DFT (r2SCAN) predicts that the (100) surface of RhAsSe (space group P213) has a surface energy σ of 1.1 J m⁻².

r2SCAN+rVV10 predicts that the (101) surface plane of NaLiCdSiTe₄ (space group I4̄) (remark: may be polar) has a surface energy σ of 0.4 J m⁻².